First-principles data

HfSc<sub>3</sub>N<sub>4</sub> (space group #221) by WC (remark: doubtful: it includes the strain energy of another functional's geometry) => alloy formation enthalpy from the Fm-3m parent compounds HfN and ScN -76.19 meV atom⁻¹